[LAK on r2SCAN geometries] non-crystalline In–Ga–Zn oxide with [In]:[Ga]:[Zn] = 1:3:6, O atom (bonded to 1 Ga and 2 Zn; to 1 Ga and 3 Zn without the defect; 3.47 Å from the defect) at interstitial H (charge -1; as H on metal; nearest metals Zn at 1.6 Å, Zn at 1.7 Å, Zn at 2.7 Å, Zn at 3.0 Å and Zn at 3.0 Å) (remark: such values missed their lab check; a learned potential made the glass; usually not the lowest form at this charge; the sign means little, as η is near 1): ¹⁷O QCC (C_Q) = 3.59 MHz
[rev-vdW-DF2] conversion of adsorbed CH2CCCHCHC and adsorbed oxygen into adsorbed CHCCCHCHC and adsorbed OH on Ir(211): carbon-hydrogen distance in the activated complex (bond being broken) = 1.33 Å, TS H···O distance (bond formation) = 1.26 Å, TS imaginary mode frequency with a frozen slab (absolute value) = 1384 cm⁻¹, net Bader charge of the adsorbate at the transition state = -1.08 e, zero-point energy correction to the forward activation energy = -0.13 eV